Simulation summary

Compound & Symmetry & Theory & Remark & Formation energy [eV/atom] \\
\hline
AlSiTe3 & P-31m & rVV10 & - & -0.22 \\
ordered In₀.₂Al₀.₈P₀.₂Sb₀.₈ & No. 82 & BEEF-vdW & - & -0.21 \\
LiRhSe₂ & No. 164 & RPA@r2SCAN & - & -0.84 \\
Mg₂CdSe₃ & No. 9 & revTPSS & doubtful: it includes the strain energy of another functional's geometry & -1.06 \\